Simulation summary

Compound	Space group	Case	Method	Average outward displacement of the defect's nearest neighbors [Å]	max. displacement of host atoms [Å]
LaBi2FeO6	R3	neutral Bi vacancy (3-fold site), 30-atom cell	PBEsol	0.300	0.527
AlIn3P4	P-43m	neutral P-on-In antisite, 32-atom cell	PBE	-0.100	0.103